Simulation summary

- wurtzite ZnO, (0001) film at +3% biaxial strain, single domain: r2SCAN+rVV10 clamped-ion piezoelectric constant e33 -0.57 C/m², internal-strain part of the piezoelectric constant e33 2.41 C/m², clamped-ion elastic constant C33 268 GPa
- Nd-doped wurtzite AlN with Nd on 16.7% of cation sites, stress-free, one quasi-random Al40Nd8N48 cell, single domain: r2SCAN+rVV10 clamped-ion piezoelectric constant e33 -0.60 C/m², internal-strain part of the piezoelectric constant e33 1.91 C/m², clamped-ion elastic constant C33 408 GPa
- polar orthorhombic (Pca21) Hf0.5Zr0.5O2 with Ce on 3.12% of the cation sites, stress-free, one quasi-random Zr16Hf15CeO64 cell, single domain, axis 1 the long one and 3 along the polarization as counted from fluorite: r2SCAN+rVV10 clamped-ion piezoelectric constant e33 0.64 C/m², internal-strain part of the piezoelectric constant e33 -2.23 C/m², clamped-ion elastic constant C33 434 GPa
- polar orthorhombic ZrO2 (space group 29) with cation-site In at 6.25% and compensating O vacancies on 1.56% of the O sublattice, (001) film at 0% biaxial strain, one quasi-random Zr30In2O63 cell, single domain, axis 1 the long one and 3 along the polarization as counted from fluorite: r2SCAN+rVV10 clamped-ion piezoelectric constant e33 0.61 C/m², internal-strain part of the piezoelectric constant e33 -1.97 C/m², clamped-ion elastic constant C33 422 GPa
- B-doped wurtzite AlN with B on 8.33% of cation sites, (0001) film at +3% biaxial strain, one quasi-random Al44B4N48 cell, single domain: r2SCAN+rVV10 clamped-ion piezoelectric constant e33 -0.29 C/m², internal-strain part of the piezoelectric constant e33 2.43 C/m², clamped-ion elastic constant C33 438 GPa
- polar orthorhombic ZrO2 (space group 29) with cation-site Mn at 3.12% and compensating O vacancies on 1.56% of the O sublattice, stress-free, one quasi-random Zr31MnO63 cell, single domain, axis 1 the long one and 3 along the polarization as counted from fluorite: r2SCAN+rVV10 clamped-ion piezoelectric constant e33 0.63 C/m², internal-strain part of the piezoelectric constant e33 -2.10 C/m², clamped-ion elastic constant C33 415 GPa
- wurtzite AlN with Be on 8.33% of the cation sites and Zr on 8.33% of the cation sites, stress-free, one quasi-random Al40Be4Zr4N48 cell, single domain: r2SCAN+rVV10 clamped-ion piezoelectric constant e33 -0.49 C/m², internal-strain part of the piezoelectric constant e33 2.38 C/m², clamped-ion elastic constant C33 442 GPa
- columnar-ordered Sc-substituted wurtzite AlN (Sc on 25% of cation sites, filled columns parallel to the c axis), stress-free, Al36Sc12N48 cell, single domain: r2SCAN+rVV10 clamped-ion piezoelectric constant e33 -0.48 C/m², internal-strain part of the piezoelectric constant e33 2.68 C/m², clamped-ion elastic constant C33 391 GPa
- wurtzite AlN with Ca on 16.7% of the cation sites and Hf on 16.7% of the cation sites, (0001) film at +1% biaxial strain, one quasi-random Al32Ca8Hf8N48 cell, single domain: r2SCAN+rVV10 clamped-ion piezoelectric constant e33 -0.45 C/m², internal-strain part of the piezoelectric constant e33 2.42 C/m², clamped-ion elastic constant C33 362 GPa
- polar orthorhombic Hf0.5Zr0.5O2 (space group 29) with cation-site Ba at 3.12% and compensating O vacancies on 1.56% of the O sublattice, (111) film at +1% biaxial strain, one quasi-random Zr16Hf15BaO63 cell, single domain, axis 1 the long one and 3 along the polarization as counted from fluorite: r2SCAN+rVV10 clamped-ion piezoelectric constant e33 0.59 C/m², internal-strain part of the piezoelectric constant e33 -2.02 C/m², clamped-ion elastic constant C33 414 GPa
- polar orthorhombic (Pca21) HfO2 with Si on 6.25% of the cation sites, (111) film at -2% biaxial strain, one quasi-random Hf30Si2O64 cell, single domain, axis 1 the long one and 3 along the polarization as counted from fluorite: r2SCAN+rVV10 clamped-ion piezoelectric constant e33 0.54 C/m², internal-strain part of the piezoelectric constant e33 -2.71 C/m², clamped-ion elastic constant C33 492 GPa
- Hf0.5Zr0.5O2:(Ga,Ta) in the polar Pca2₁ phase, on 6.25% and 6.25% of cation sites respectively, stress-free, one quasi-random Hf14Zr14Ga2Ta2O64 cell, single domain, axis 1 the long one and 3 along the polarization as counted from fluorite: r2SCAN+rVV10 clamped-ion piezoelectric constant e33 0.62 C/m², internal-strain part of the piezoelectric constant e33 -2.29 C/m², clamped-ion elastic constant C33 446 GPa
- Be/Ge co-substituted wurtzite AlN with cation-site fractions of 4.17% Be and 4.17% Ge, stress-free, one quasi-random Al44Be2Ge2N48 cell, single domain: r2SCAN+rVV10 clamped-ion piezoelectric constant e33 -0.45 C/m², internal-strain part of the piezoelectric constant e33 1.89 C/m², clamped-ion elastic constant C33 478 GPa
- Zn/Si co-substituted wurtzite Al0.75Sc0.25N with cation-site fractions of 8.33% Zn and 8.33% Si, stress-free, one quasi-random Al28Sc12Si4Zn4N48 cell, single domain: r2SCAN+rVV10 clamped-ion piezoelectric constant e33 -0.57 C/m², internal-strain part of the piezoelectric constant e33 2.69 C/m², clamped-ion elastic constant C33 399 GPa
- polar orthorhombic (Pca21) Hf0.5Zr0.5O2 with Ti on 18.8% of the cation sites, stress-free, one quasi-random Hf13Zr13Ti6O64 cell, single domain, axis 1 the long one and 3 along the polarization as counted from fluorite: r2SCAN+rVV10 clamped-ion piezoelectric constant e33 0.66 C/m², internal-strain part of the piezoelectric constant e33 -3.36 C/m², clamped-ion elastic constant C33 442 GPa
- Ca/Hf co-substituted wurtzite Al0.75Sc0.25N with cation-site fractions of 8.33% Ca and 8.33% Hf, stress-free, one quasi-random Al28Sc12Hf4Ca4N48 cell, single domain: r2SCAN+rVV10 clamped-ion piezoelectric constant e33 -0.48 C/m², internal-strain part of the piezoelectric constant e33 3.10 C/m², clamped-ion elastic constant C33 348 GPa
- polar orthorhombic (Pca21) Hf0.5Zr0.5O2 with La on 6.25% of the cation sites and compensating vacancies on 1.56% of the O sites, (111) film at -2% biaxial strain, one quasi-random Hf15Zr15La2O63 cell, single domain, axis 1 the long one and 3 along the polarization as counted from fluorite: r2SCAN+rVV10 clamped-ion piezoelectric constant e33 0.61 C/m², internal-strain part of the piezoelectric constant e33 -2.85 C/m², clamped-ion elastic constant C33 446 GPa
- HfO2:(Sc,P) in the polar Pca2₁ phase, on 9.38% and 9.38% of cation sites respectively, stress-free, one quasi-random Hf26Sc3P3O64 cell, single domain, axis 1 the long one and 3 along the polarization as counted from fluorite: r2SCAN+rVV10 (remark: functionals disagree widely) clamped-ion piezoelectric constant e33 0.47 C/m², internal-strain part of the piezoelectric constant e33 -1.42 C/m²
- polar orthorhombic (Pca21) Hf0.5Zr0.5O2 with Ti on 6.25% of the cation sites, (111) film at -2% biaxial strain, one quasi-random Hf15Zr15Ti2O64 cell, single domain, axis 1 the long one and 3 along the polarization as counted from fluorite: r2SCAN+rVV10 clamped-ion piezoelectric constant e33 0.66 C/m², internal-strain part of the piezoelectric constant e33 -2.64 C/m², clamped-ion elastic constant C33 460 GPa
- Zn/Hf co-substituted wurtzite Al0.75Sc0.25N with cation-site fractions of 8.33% Zn and 8.33% Hf, stress-free, one quasi-random Al28Sc12Hf4Zn4N48 cell, single domain: r2SCAN+rVV10 clamped-ion piezoelectric constant e33 -0.56 C/m², internal-strain part of the piezoelectric constant e33 3.13 C/m², clamped-ion elastic constant C33 365 GPa
- polar orthorhombic (Pca21) ZrO2 with Al on 6.25% of the cation sites, Gd on 6.25% of the cation sites and compensating vacancies on 3.12% of the O sites, stress-free, one quasi-random Zr28Al2Gd2O62 cell, single domain, axis 1 the long one and 3 along the polarization as counted from fluorite: r2SCAN+rVV10 (remark: a more distorted form of the stress-free polar phase is lower) clamped-ion piezoelectric constant e33 0.57 C/m², internal-strain part of the piezoelectric constant e33 -2.61 C/m², clamped-ion elastic constant C33 409 GPa
- Zn/Zr co-substituted wurtzite Al0.75Sc0.25N with cation-site fractions of 2.08% Zn and 2.08% Zr, stress-free, one quasi-random Al34Sc12ZrZnN48 cell, single domain: r2SCAN+rVV10 clamped-ion piezoelectric constant e33 -0.53 C/m², internal-strain part of the piezoelectric constant e33 2.75 C/m², clamped-ion elastic constant C33 384 GPa
- wurtzite AlN with Mg on 12.5% of the cation sites and Zr on 12.5% of the cation sites, with the dopants confined to every second basal plane, stress-free, Al36Mg6Zr6N48 cell, single domain: r2SCAN+rVV10 clamped-ion piezoelectric constant e33 -0.50 C/m², internal-strain part of the piezoelectric constant e33 2.28 C/m², clamped-ion elastic constant C33 411 GPa
- polar orthorhombic HfO2 (No. 29) with Al on 12.5% of cation sites, filling adjacent cation planes perpendicular to the b axis one after another, and compensating vacancies on 3.12% of O sites, stress-free, Hf28Al4O62 cell, single domain, axis 1 the long one and 3 along the polarization as counted from fluorite: r2SCAN+rVV10 clamped-ion piezoelectric constant e33 0.49 C/m², internal-strain part of the piezoelectric constant e33 -1.95 C/m², clamped-ion elastic constant C33 439 GPa
- Zr-substituted wurtzite Al0.75Sc0.25N (cation-site fraction 12.5%) with compensating cation vacancies (cation-site fraction 4.17%), stress-free, one quasi-random Al28Sc12Zr6N48 cell, single domain: r2SCAN+rVV10 clamped-ion piezoelectric constant e33 -0.36 C/m², internal-strain part of the piezoelectric constant e33 3.30 C/m², clamped-ion elastic constant C33 360 GPa
- wurtzite Al0.83Sc0.17N with In on 16.7% of the cation sites, stress-free, one quasi-random Al32Sc8In8N48 cell, single domain: r2SCAN+rVV10 clamped-ion piezoelectric constant e33 -0.58 C/m², internal-strain part of the piezoelectric constant e33 2.29 C/m², clamped-ion elastic constant C33 396 GPa
- Li/In co-substituted wurtzite ZnO with cation-site fractions of 4.17% Li and 4.17% In, stress-free, one quasi-random Zn44Li2In2O48 cell, single domain: r2SCAN+rVV10 clamped-ion piezoelectric constant e33 -0.64 C/m², internal-strain part of the piezoelectric constant e33 2.06 C/m², clamped-ion elastic constant C33 305 GPa
- polar orthorhombic (Pca21) HfO2 with In on 6.25% of the cation sites and compensating vacancies on 1.56% of the O sites, (001) film at +2% biaxial strain, one quasi-random Hf30In2O63 cell, single domain, axis 1 the long one and 3 along the polarization as counted from fluorite: r2SCAN+rVV10 clamped-ion piezoelectric constant e33 0.53 C/m², internal-strain part of the piezoelectric constant e33 -2.33 C/m², clamped-ion elastic constant C33 430 GPa
- polar orthorhombic (Pca21) ZrO2 with La on 3.12% of the cation sites, Ga on 3.12% of the cation sites and compensating vacancies on 1.56% of the O sites, stress-free, one quasi-random Zr30LaGaO63 cell, single domain, axis 1 the long one and 3 along the polarization as counted from fluorite: r2SCAN+rVV10 clamped-ion piezoelectric constant e33 0.57 C/m², internal-strain part of the piezoelectric constant e33 -2.39 C/m², clamped-ion elastic constant C33 404 GPa
- polar orthorhombic Hf0.5Zr0.5O2 (space group 29) with cation-site Ba at 3.12% and compensating O vacancies on 1.56% of the O sublattice, stress-free, one quasi-random Zr16Hf15BaO63 cell, single domain, axis 1 the long one and 3 along the polarization as counted from fluorite: r2SCAN+rVV10 clamped-ion piezoelectric constant e33 0.60 C/m², internal-strain part of the piezoelectric constant e33 -2.11 C/m², clamped-ion elastic constant C33 422 GPa
- polar orthorhombic Hf0.5Zr0.5O2 (space group 29) with cation-site Al at 18.8% and compensating O vacancies on 4.69% of the O sublattice, stress-free, one quasi-random Hf13Zr13Al6O61 cell, single domain, axis 1 the long one and 3 along the polarization as counted from fluorite: r2SCAN+rVV10 clamped-ion piezoelectric constant e33 0.42 C/m², internal-strain part of the piezoelectric constant e33 -1.83 C/m², clamped-ion elastic constant C33 417 GPa
- La-doped wurtzite Al0.75Sc0.25N with La on 16.7% of cation sites, (0001) film at -1% biaxial strain, one quasi-random Al28Sc12La8N48 cell, single domain: r2SCAN+rVV10 clamped-ion piezoelectric constant e33 -0.70 C/m², internal-strain part of the piezoelectric constant e33 2.42 C/m², clamped-ion elastic constant C33 342 GPa